Simulation summary

crystal	symmetry	method	remark	result
tetragonal ZnF₂(100)/tetragonal AuI(001)	-	r2SCAN+rVV10	-	work per unit area to separate the interface into two free surfaces 0.169 J m-2; shortest film–substrate distance 3.17 Å; interface dipole 0.127 eV
P-3m1 MgCl2(0001) on P63/mmc WS2(0001)	-	r2SCAN+rVV10 with HSE06 band edges	-	valence band step from WS₂ to MgCl₂ -3.54 eV; conduction band step from WS₂ to MgCl₂ 1.96 eV
1T-PdTe₂(0001)/tetragonal SnO₂(110)	-	r2SCAN+rVV10	this method failed a lab check: work of separation	work per unit area to separate the interface into two free surfaces 0.647 J m-2
cubic SrS(100) on a tetragonal MgSiAs₂(101) substrate	-	r2SCAN+rVV10 with HSE06 band edges	-	valence band step from MgSiAs₂ to SrS -1.49 eV; conduction band step from MgSiAs₂ to SrS 0.171 eV
AuCu3-type YIn3	Pm-3m	r2SCAN meta-GGA	-	heat of formation -0.53 eV/atom
P63mc Ru7B3(0001) on R-3m CdCl2(0001)	-	r2SCAN+rVV10 with HSE06 band edges	this method failed a lab check: a barrier's change between two metals on one substrate	Schottky barrier to the conduction band 0.174 eV; Schottky barrier to the valence band 4.69 eV
hexagonal CuAlO₂(10-10)/hexagonal WS₂(0001)	-	r2SCAN+rVV10	-	work per unit area to separate the interface into two free surfaces 0.390 J m-2; shortest film–substrate distance 2.95 Å; interface dipole -0.110 eV
I41/amd TiO2(112) on P-4m2 AlInP2(100) [zincblende (110)], fit 2	-	r2SCAN+rVV10	-	work per unit area to separate the interface into two free surfaces 1.02 J m-2; shortest film–substrate distance 1.67 Å; interface dipole 0.488 eV
rhombohedral InF₃(01-12)/hexagonal WSe₂(0001)	-	r2SCAN+rVV10	-	work per unit area to separate the interface into two free surfaces 0.307 J m-2; shortest film–substrate distance 2.99 Å; interface dipole 0.228 eV
hexagonal AlN(10-10)/tetragonal MgSiAs₂(100)	-	r2SCAN+rVV10	-	work per unit area to separate the interface into two free surfaces 1.74 J m-2; shortest film–substrate distance 1.81 Å; interface dipole -0.381 eV
P63mc CdSe(10-10) on P-421m BaS3(100)	-	r2SCAN+rVV10 with HSE06 band edges	-	valence band step from BaS₃ to CdSe 0.0774 eV; conduction band step from BaS₃ to CdSe -0.917 eV
cubic BaF₂(110)/cubic Y₃Al₅O₁₂(110)	-	r2SCAN+rVV10	-	shortest film–substrate distance 1.78 Å